- clean Co Σ3(112) GB: r2SCAN (our DFT code, on a learned potential's structure) specific resistance 0.5468 fΩ m²
- B-doped W Σ5(310) grain boundary (interstitial site 1, 2× cell): DFT-r2SCAN grain boundary segregation energy per defect -4.62 eV, grain boundary energy 0.0621 J/m², excess free volume 0.402 angstrom, specific resistance 1.378 fΩ m²
- a-Pt0.50Si0.50/Si interface model 2 with P_Si in plane 2 (site 4, 4 Si in the first shell): a tunnelling model on HSE06 (our DFT code, unrelaxed) log₁₀[ρc/(Ω cm²)] -9.16
- Si migration along O-Si⁴⁺-O at the Si(001)/SiO2 interface under +0.7% strain (model A, around site 19, Si-O-Si angles 144° and 155°): DFT-HSE06 E_form vs. the atom in crystalline Si 2.84 eV, energy after the jump minus energy before 1.18 eV, hopping barrier 1.96 eV
- -3% strained Re/Re/Ta(110) slab with adsorbed O atoms: the mean of r2SCAN and BEEF-vdW adsorption energy of oxygen at a coverage of 1/4 ML -4.12 eV, O adsorption energy (θ = 1/4 → 1/2 ML) -3.42 eV, differential O adsorption energy from 1/2 to 1 ML -2.85 eV, ΔWF at 1/4 ML coverage -0.06 eV, frequency of the oxygen vibration normal to the surface at 1/4 ML coverage 509 1/cm, swap energy of the two topmost layers of the oxygen-covered surface 0.00 eV atom⁻¹
- Sb for Si in the film (site 5, with 7 Ti and 1 Ge as neighbours) at a contact of amorphous Ti0.50(Si,Ge)0.50 on Si0.5Ge0.5, sample 21: DFT-r2SCAN change in volume relative to the undoped structure 10.3 Å3, residual energy after dopant removal 0.00051 eV, magnitude of the residual volume change after removing the dopant 0.040 Å3
- interfacial Al hop in entry 8 (rough Si(001)/SiO2, path Si(0)-Si(+2)-O, r(Si-Si) = 2.30 Å, θ(Si-O-Si) = 132°): PET-MAD (a learned potential) energy after the jump minus energy before -0.659 eV, hopping barrier 1.21 eV
- Al(CH3) insertion into H3Si-PH2: ωB97M-V (PySCF, def2-TZVPD) entrance-channel well depth 9.54 kJ/mol, ΔE‡_ins 61.99 kJ/mol, energy change of the reaction -131.10 kJ/mol
- Σ = 27 (115) CSL boundary in Cu with the compact atomic site left vacant in a 3-fold simulation cell: r2SCAN (our DFT code, on a learned potential's structure) specific resistance 0.1123 fΩ m²
- σ-bond insertion of BCl into H3Si–Br: OrbMol (a learned potential, on PBE0 structures) entrance-channel well depth 5.67 kJ/mol, ΔE‡_ins 19.79 kJ/mol, energy change of the reaction -222.59 kJ/mol
- oxygen on the (0001) face of rhenium: the mean of r2SCAN and BEEF-vdW adsorption energy of oxygen at a coverage of 1/4 ML -3.56 eV, O adsorption energy (θ = 1/4 → 1/2 ML) -3.42 eV, differential O adsorption energy from 1/2 to 1 ML -2.99 eV, ΔWF at 1/4 ML coverage 0.15 eV, frequency of the oxygen vibration normal to the surface at 1/4 ML coverage 538 1/cm, swap energy of the two topmost layers of the oxygen-covered surface 0.00 eV atom⁻¹
- F migration along the O–P–O path in amorphous SiO2 with P substituted for Si⁴⁺ (model E, site 31, Si–O–Si angles 120° and 120°): PET-MAD (a learned potential) E_form vs. the atom in crystalline Si -0.724 eV, hopping barrier 1.44 eV
- Be migration in the +1 charge state along the Si⁰–Si²⁺–O path at the Si(001)/SiO2 interface under +8.0% strain (model A, entry 20, Si–Si distance 2.36 Å, Si–O–Si angle 139°): HSE06 (VASP, on a learned potential's structure, mesh: 2) energy after the jump minus energy before -1.03 eV, hopping barrier 1.58 eV
- B hopping along Si²⁺-O-Si⁴⁺ at a Si(001)/SiO2 interface, model A (across 27: Si-O-Si 161°) with charge +1: DFT-HSE06 formation energy E_f with respect to the atom in crystalline silicon and a host of the same charge 1.31 eV, hopping barrier 2.02 eV
- oxygen on Ir(111): RPA (VASP) adsorption energy of oxygen at a coverage of 1/4 ML -1.58 eV, O adsorption energy (θ = 1/4 → 1/2 ML) -1.31 eV, differential O adsorption energy from 1/2 to 1 ML -0.353 eV
- Cu Σ11(113) GB in a 5× cell co-doped with C (interstitial site 1 plus loose substitutional site) and S (tight substitutional site): PET-MAD (a learned potential) grain boundary segregation energy per defect -0.595 eV, grain boundary energy -0.198 J/m², excess free volume 0.709 angstrom
- O/V(1 ML)/Rh/Ir(111) (ε = +1%): the mean of r2SCAN and BEEF-vdW adsorption energy of oxygen at a coverage of 1/4 ML -5.85 eV, ΔWF at 1/4 ML coverage -0.12 eV, swap energy of the two topmost layers of the oxygen-covered surface 0.73 eV atom⁻¹
- oxygen adsorbed on a single atomic layer of aluminum on rhenium (0001) subjected to +2% strain: r2SCAN (VASP) adsorption energy of oxygen at a coverage of 1/4 ML -4.76 eV, O adsorption energy (θ = 1/4 → 1/2 ML) -4.50 eV, differential O adsorption energy from 1/2 to 1 ML -5.24 eV, frequency of the oxygen vibration normal to the surface at 1/4 ML coverage 486 1/cm
- S diffusion in amorphous SiO2 via O–Si⁴⁺–NH with NH substituted for O (model A, around 28: ∠Si–O–Si = 126° and 147°): DFT-HSE06 energy after the jump minus energy before -0.969 eV, hopping barrier 2.95 eV
- K migration in charge state +1 along Si³⁺-O-Si⁴⁺ at the Si(111)/SiO2 interface under -2.4% strain (model A, across site 8, Si-O-Si angle 133°): r2SCAN (CP2K, relaxed) formation energy E_f with respect to the atom in crystalline silicon and a host of the same charge -5.10 eV, hopping barrier 0.0716 eV
- Bi migration along the Si⁰-Si³⁺-O path at the Si(001)/SiO2 interface under +0.4% strain (model B, entry 5, Si-Si bond length 2.34 Å, Si-O-Si bond angle 137°): PET-MAD (a learned potential) E_form vs. the atom in crystalline Si 1.39 eV, hopping barrier 1.02 eV
- chemisorbed O on 1 ML Ir/Os(0001): PET-MAD (a learned potential) adsorption energy of oxygen at a coverage of 1/4 ML -2.56 eV, O adsorption energy (θ = 1/4 → 1/2 ML) -2.09 eV, differential O adsorption energy from 1/2 to 1 ML -0.644 eV, frequency of the oxygen vibration normal to the surface at 1/4 ML coverage 462 1/cm
- chemisorbed O on 1 ML Cu/Ir(111): the mean of r2SCAN and BEEF-vdW adsorption energy of oxygen at a coverage of 1/4 ML -1.93 eV, O adsorption energy (θ = 1/4 → 1/2 ML) -0.84 eV, differential O adsorption energy from 1/2 to 1 ML 0.47 eV, ΔWF at 1/4 ML coverage 0.85 eV, frequency of the oxygen vibration normal to the surface at 1/4 ML coverage 430 1/cm, swap energy of the two topmost layers of the oxygen-covered surface 0.17 eV atom⁻¹
- oxygen on a monolayer of Mo on Pd(111) at +1.5% strain: the mean of r2SCAN and BEEF-vdW adsorption energy of oxygen at a coverage of 1/4 ML -4.21 eV, O adsorption energy (θ = 1/4 → 1/2 ML) -4.19 eV, differential O adsorption energy from 1/2 to 1 ML -3.82 eV, ΔWF at 1/4 ML coverage -0.15 eV, frequency of the oxygen vibration normal to the surface at 1/4 ML coverage 471 1/cm, swap energy of the two topmost layers of the oxygen-covered surface 0.92 eV atom⁻¹
- Zn hopping along Si¹⁺-O-Si²⁺ at a Si(111)/SiO2 interface, model E (across 14: Si-O-Si 130°): r2SCAN (VASP, relaxed, test path: True) E_form vs. the atom in crystalline Si 0.375 eV, hopping barrier 1.38 eV
- O-Y-O migration pathway of Ga at the Si(110)–SiO2 boundary with Y in place of Si⁴⁺ and +4.5% applied strain (structural model C, 123° and 140° Si-O-Si angles around site 2): PET-MAD (a learned potential) energy after the jump minus energy before 0.117 eV, hopping barrier 0.168 eV
- a Σ3(111) grain boundary in Mo with O in hole 1: PET-MAD (a learned potential) grain boundary segregation energy per defect -2.36 eV, grain boundary energy -0.399 J/m², excess free volume 0.385 angstrom
- O2 on Tc(0001) at -4.9% strain, with oxygen at 1/2 ML: PET-MAD (a learned potential) O2 dissociation barrier height 0.00 eV, ΔE for dissociative adsorption of O2 -7.86 eV
- Σ5(210) grain boundary in Cu with S at interstitial site 1 and a vacancy at the loose site (2-fold supercell): r2SCAN (CP2K, on a learned potential's structure) specific resistance 0.775 fΩ m²
- chemisorbed oxygen on Ru(0001) dosed at 200 K with 1.5 L of O2: kinetic Monte Carlo on BEEF-vdW (VASP) oxygen coverage 0.45 ML
- Σ3(112) grain boundary in Mo with C in hole 1 and its tight atom taken out: PET-MAD (a learned potential) grain boundary segregation energy per defect -1.99 eV, excess free volume 0.453 angstrom
- B substituting for Si in the amorphous Ti0.33(Si,Ge)0.67 film of a contact to Si0.5Ge0.5 (sample 2, site 10, 6 Ti and 3 Si neighbors): r2SCAN (VASP, relaxed, force limit: 0.01) segregation energy E_seg from the bulk -0.257 eV, change in electron Schottky barrier height 0.0369 eV, change in volume relative to the undoped structure -2.52 Å3